According to HSE06 on r²SCAN geometries, an O atom (neighbours Ga at 1.85 Å (which has 3 O), Ga at 1.86 Å (4 O), Zn at 2.01 Å (4 O); 3.22 Å from the defect) at an O vacancy holding one H (charge 0; as H on metal; the missing O was bonded to 1 Ga and 2 Zn; nearest metals Ga at 1.8 Å, Zn at 1.9 Å, Zn at 2.1 Å, Zn at 3.2 Å and Zn at 3.2 Å) in In-Ga-Zn oxide (amorphous, 1:1:4 metal atomic ratio) (remark: a learned potential made the glass; this form is never the stable one in HSE06) has a s-orbital spin population in the atom's PAW sphere of 0.006 electrons and a p-orbital spin population in the atom's PAW sphere of 0.070 electrons.

According to HSE06 on r²SCAN geometries, an O atom (neighbours Zn at 1.94 Å (which has 5 O), Zn at 1.95 Å (4 O), In at 2.08 Å (4 O); 3.11 Å from the defect) at an O vacancy holding one H (charge 0; as H on metal; the missing O was bonded to 1 In, 1 Ga and 1 Zn; nearest metals Ga at 1.8 Å, In at 2.0 Å, Zn at 2.5 Å, Zn at 2.8 Å and Ga at 3.6 Å) in InGaZnO4 in the amorphous phase (remark: a learned potential made the glass; it may ionize in a larger cell; this form is never the stable one in HSE06) has a s-orbital spin population in the atom's PAW sphere of 0.008 electrons and a p-orbital spin population in the atom's PAW sphere of 0.091 electrons.

At the LAK on r²SCAN geometries level, a Ga atom (neighbours O at 1.87, 1.90, 1.92, 1.93 and 2.25 Å; nearest metal Ga at 3.01 Å; 3.04 Å from the defect) at interstitial H (charge 0; as H on metal; nearest metals Ga at 1.8 Å, Ga at 2.5 Å, Ga at 2.5 Å, Ga at 2.8 Å and Ga at 3.0 Å) in Ga2O3 in the amorphous phase (remark: a learned potential made the glass; this form is never the stable one in HSE06) shows a s-orbital spin population in the atom's PAW sphere of -0.001 electrons, a p-orbital spin population in the atom's PAW sphere of -0.001 electrons and a spin-up minus spin-down d occupation in the atom's PAW sphere of 0.000 electrons.

At the HSE06 on r²SCAN geometries level, an O atom (neighbours Zn at 1.95 Å (which has 4 O), In at 2.11 Å (5 O), In at 2.15 Å (5 O), In at 2.22 Å (6 O); 3.22 Å from the defect) at an O vacancy (charge +1; the missing O was bonded to 2 In, 1 Ga and 1 Zn; nearest metals In at 1.9 Å, Zn at 2.2 Å, In at 2.4 Å, Ga at 2.6 Å and Ga at 3.7 Å) in In-Ga-Zn oxide (amorphous, 2:3:1 metal atomic ratio) (remark: a learned potential made the glass; it may ionize in a larger cell; this form is never the stable one in HSE06) shows a s-orbital spin population in the atom's PAW sphere of 0.007 electrons and a p-orbital spin population in the atom's PAW sphere of 0.043 electrons.

According to HSE06 on r²SCAN geometries, an In atom (neighbours O at 2.03, 2.08, 2.13, 2.19 and 2.29 Å; nearest metal In at 3.03 Å; 4.98 Å from the defect) at an O vacancy holding one H (charge 0; as H on metal; the missing O was bonded to 3 In and 1 Zn; nearest metals Zn at 2.1 Å, In at 2.1 Å, In at 2.2 Å, In at 2.4 Å and In at 3.4 Å) in amorphous In-Zn mixed oxide with a molar In-to-Zn ratio of 5:1 (remark: a learned potential made the glass; it may ionize in a larger cell; this form is never the stable one in HSE06) has a s-orbital spin population in the atom's PAW sphere of 0.001 electrons, a p-orbital spin population in the atom's PAW sphere of 0.002 electrons and a spin-up minus spin-down d occupation in the atom's PAW sphere of 0.003 electrons.

According to r2SCAN meta-GGA, an O atom (neighbours Zn at 1.88 Å (which has 3 O), Zn at 1.95 Å (4 O), Zn at 1.97 Å (4 O); 2.62 Å from the defect) at interstitial H (charge 0; as H on metal; nearest metals Zn at 1.7 Å, Zn at 1.7 Å, Zn at 2.4 Å, Zn at 2.5 Å and Zn at 2.9 Å) in amorphous In-Zn mixed oxide with a molar In-to-Zn ratio of 1:5 (remark: a learned potential made the glass; the structure isn't a minimum in HSE06; this form is never the stable one in HSE06) has a s-orbital spin population in the atom's PAW sphere of 0.002 electrons and a p-orbital spin population in the atom's PAW sphere of 0.083 electrons.

At the HSE06 on r²SCAN geometries level, an O atom (neighbours Zn at 1.87 Å (which has 4 O), In at 2.12 Å (5 O), In at 2.15 Å (6 O), Zn at 2.23 Å (5 O); 2.39 Å from the defect) at interstitial H (charge 0; as H on metal; nearest metals Zn at 1.8 Å, Ga at 2.7 Å, Zn at 2.9 Å, In at 2.9 Å and In at 3.2 Å) in In-Ga-Zn oxide (amorphous, 1:1:2 metal atomic ratio) (remark: a learned potential made the glass; the structure isn't a minimum in HSE06; this form is never the stable one in HSE06) shows a s-orbital spin population in the atom's PAW sphere of 0.006 electrons and a p-orbital spin population in the atom's PAW sphere of 0.065 electrons.

According to LAK on r²SCAN geometries, an O atom (neighbours In at 2.11 Å (which has 4 O), In at 2.16 Å (5 O), In at 2.25 Å (6 O), In at 2.33 Å (6 O); 2.88 Å from the defect) at interstitial H (charge 0; as H on metal; nearest metals In at 1.9 Å, Ga at 2.5 Å, In at 3.0 Å, Zn at 3.2 Å and In at 3.3 Å) in amorphous In-Ga-Zn oxide (In:Ga:Zn = 2:1:1) (remark: a learned potential made the glass; the structure isn't a minimum in HSE06; this form is never the stable one in HSE06) has a s-orbital spin population in the atom's PAW sphere of 0.001 electrons and a p-orbital spin population in the atom's PAW sphere of 0.077 electrons.

At the LAK on r²SCAN geometries level, a Ga atom (neighbours O at 1.91, 1.92, 1.95, 2.02 and 2.06 Å; nearest metal Ga at 2.96 Å; 5.12 Å from the defect) at an O vacancy (charge +1; the missing O was bonded to 4 Ga; nearest metals Ga at 1.9 Å, Ga at 2.2 Å, Ga at 2.3 Å, Ga at 2.4 Å and Ga at 3.5 Å) in amorphous In-Ga mixed oxide with a molar In-to-Ga ratio of 1:5 (remark: a learned potential made the glass; it may ionize in a larger cell; this form is never the stable one in HSE06) shows a s-orbital spin population in the atom's PAW sphere of 0.006 electrons, a p-orbital spin population in the atom's PAW sphere of 0.003 electrons and a spin-up minus spin-down d occupation in the atom's PAW sphere of 0.001 electrons.

At the r2SCAN meta-GGA level, a Ga atom (neighbours O at 1.80, 1.87 and 1.90 Å; H at 1.64 Å; nearest metal Ga at 2.98 Å; 1.64 Å from the defect) at an O vacancy holding one H (charge 0; as H on metal; the missing O was bonded to 3 Ga; nearest metals Ga at 1.8 Å, Ga at 1.8 Å, Ga at 2.0 Å, Ga at 3.5 Å and Zn at 3.5 Å) in In-Ga-Zn oxide (amorphous, 1:3:2 metal atomic ratio) (remark: a learned potential made the glass; it may ionize in a larger cell; this form is never the stable one in HSE06) shows a s-orbital spin population in the atom's PAW sphere of 0.043 electrons, a p-orbital spin population in the atom's PAW sphere of 0.053 electrons and a spin-up minus spin-down d occupation in the atom's PAW sphere of 0.008 electrons.

According to r2SCAN meta-GGA, an In atom (neighbours O at 2.01, 2.03, 2.05, 2.27 and 2.31 Å; nearest metal Ga at 3.00 Å; 5.1 Å from the defect) at an O vacancy (charge +1; the missing O was bonded to 3 Ga; nearest metals Ga at 1.8 Å, Ga at 2.0 Å, Ga at 2.2 Å, In at 3.3 Å and Ga at 3.4 Å) in amorphous In-Ga mixed oxide with a molar In-to-Ga ratio of 1:2 (remark: a learned potential made the glass; this form is never the stable one in HSE06) has a s-orbital spin population in the atom's PAW sphere of 0.002 electrons, a p-orbital spin population in the atom's PAW sphere of 0.001 electrons and a spin-up minus spin-down d occupation in the atom's PAW sphere of 0.001 electrons.

At the LAK on r²SCAN geometries level, a Ga atom (neighbours O at 1.89, 1.93, 2.04 and 2.17 Å; H at 1.97 Å; nearest metal Ga at 2.72 Å; 1.76 Å from the defect) with the most spin in its sphere at an O vacancy holding one H (charge 0; as H on metal; the missing O was bonded to 2 Ga and 1 Zn; nearest metals Ga at 1.8 Å, Zn at 2.0 Å, Ga at 2.2 Å, Ga at 2.6 Å and Ga at 2.8 Å) in amorphous Ga-Zn mixed oxide with a molar Ga-to-Zn ratio of 5:1 (remark: a learned potential made the glass; this form is never the stable one in HSE06) shows a s-orbital spin population in the atom's PAW sphere of 0.099 electrons, a p-orbital spin population in the atom's PAW sphere of 0.059 electrons and a spin-up minus spin-down d occupation in the atom's PAW sphere of 0.008 electrons.

At the r2SCAN meta-GGA level, a Ga atom (neighbours O at 1.81, 1.81, 1.85 and 1.91 Å; nearest metal Ga at 2.96 Å; 4.61 Å from the defect) at an O vacancy (charge +1; the missing O was bonded to 1 Ga and 2 Zn; nearest metals Ga at 1.6 Å, Zn at 1.6 Å, Zn at 2.5 Å, Ga at 3.3 Å and Ga at 3.3 Å) in amorphous Ga-Zn oxide (Ga:Zn = 1:1) (remark: a learned potential made the glass; this form is never the stable one in HSE06) shows a s-orbital spin population in the atom's PAW sphere of 0.003 electrons, a p-orbital spin population in the atom's PAW sphere of 0.005 electrons and a spin-up minus spin-down d occupation in the atom's PAW sphere of 0.002 electrons.

According to r2SCAN meta-GGA, an O atom (neighbours In at 2.11 Å (which has 5 O), In at 2.11 Å (4 O), In at 2.16 Å (6 O); 2.92 Å from the defect) at an O vacancy (charge +1; the missing O was bonded to 2 In and 1 Ga; nearest metals In at 1.8 Å, In at 2.1 Å, Ga at 2.3 Å, In at 3.0 Å and Ga at 3.4 Å) in In-Ga-Zn oxide (amorphous, 3:2:1 metal atomic ratio) (remark: a learned potential made the glass; it may ionize in a larger cell; this form is never the stable one in HSE06) has a s-orbital spin population in the atom's PAW sphere of 0.005 electrons and a p-orbital spin population in the atom's PAW sphere of 0.064 electrons.

At the LAK on r²SCAN geometries level, a Zn atom (neighbours O at 1.93, 1.95, 1.99 and 2.03 Å; nearest metal Zn at 2.75 Å; 4.84 Å from the defect) at an O vacancy (charge +1; the missing O was bonded to 4 Zn; nearest metals Zn at 1.9 Å, Zn at 2.0 Å, Zn at 2.8 Å, Zn at 2.9 Å and Zn at 3.2 Å) in In-Ga-Zn oxide (amorphous, 1:3:6 metal atomic ratio) (remark: a learned potential made the glass; this form is never the stable one in HSE06) shows a s-orbital spin population in the atom's PAW sphere of 0.002 electrons, a p-orbital spin population in the atom's PAW sphere of 0.002 electrons and a spin-up minus spin-down d occupation in the atom's PAW sphere of 0.001 electrons.

According to HSE06 on r²SCAN geometries, an O atom (neighbours Ga at 2.01 Å (which has 4 O), In at 2.08 Å (5 O), In at 2.22 Å (6 O), In at 2.31 Å (6 O); 3.12 Å from the defect) at an O vacancy (charge +1; the missing O was bonded to 2 In and 1 Ga; nearest metals Ga at 1.9 Å, In at 2.0 Å, In at 2.7 Å, In at 3.3 Å and In at 3.5 Å) in amorphous In-Ga oxide (In:Ga = 2:1) (remark: a learned potential made the glass; it may ionize in a larger cell; this form is never the stable one in HSE06) has a s-orbital spin population in the atom's PAW sphere of 0.005 electrons and a p-orbital spin population in the atom's PAW sphere of 0.046 electrons.